Computed values

Within DFT-HSE06, MnP-type tungsten phosphide ((001) in-plane biaxial strain of +4.5%) is found to have a calculated band-gap energy of 0.00 eV. In the lab, unstrained WP (B31, Pnma) shows a band gap of 0 eV (a metal, no gap).
Br2 I1 Nb1 O1 (C2/m) was studied in SevenNet-l3i5+D3(BJ) (machine-learned potential), where its ΔEf equals -1.43 eV atom⁻¹.
Within DFT (LDA), As1 Ga1 O3 (R3m) is found to have an atomic volume of 11.9 Å3/atom.
Within rVV10, In1 Lu2 Zn1 (P4/mmm) is found to have a density of electronic states g(E) within roughly 0.4 eV on either side of the Fermi level of 0.629 states/eV per atom.